FO4Rb3 in I4/mmm, #139 / HSEsol / theoretical energy band gap: 0.00 eV
SiTaV4 in Cmmm, #65 / r²SCAN / crystallographic density D_x: 8.154 g/cm^3 / average distance from each atom to its closest neighbor: 2.598 Å / a-axis length: 4.201 Å / b lattice parameter: 12.49 Å / c-axis lattice parameter: 3.204 Å / average distance d_avg from V to the 8 nearest atoms: 2.629 Å
Ir4Zn5 in I4/mmm, (110) surface, 16.9 Å film / HSEsol / density of states within about 0.2 eV of the Fermi energy: 0.488 states/eV per atom
HfMoPdTi(110) in P4mm, #99, 4.6 Å thick film / mBEEF / density of states within about 0.2 eV of the Fermi energy: 1.016 states/eV per atom
Mo3V, thin (010)-oriented layer, approx. thickness: 9 Å, orientation: {110} (parent cubic basis), substitution: Ta for outermost V / r²SCAN / density of states within about 0.2 eV of the Fermi energy: 0.684 states/eV per atom
HfP2Sb2Zr3 in P3m1, #156, phosphorus-site sulfur (next to 3 Hf and 3 Zr), 1-in-8 replacement / GGA-PBEsol / substitution energy: -0.24 eV
Li2O(110) in Fm-3m, #225, 4.9 Å thick film / HSE / average distance from each atom to its closest neighbor: 1.922 Å / slab thickness d between the centres of the outermost atoms: 3.156 Å / shortest interatomic contact: 1.914 Å
Sc2Te3 in R-3c / AM05 (remark: doubtful) / electron effective mass m*: 0.23 mₑ